{"formula": "MgO", "sg": "Fm-3m", "case": "Sc on Mg's site, charge 0, spin 1/2, about D4h symmetry", "xc": "r2SCAN on HSE06 geometries", "remark": "a mean over unlike nuclei or directions; another electronic state than HSE06's; not a gapped ground state in this method", "total net spin on magnesium atoms [electrons]": 0.16, "total net spin on oxygen atoms [electrons]": 0.24, "total net spin on scandium atoms [electrons]": 0.60}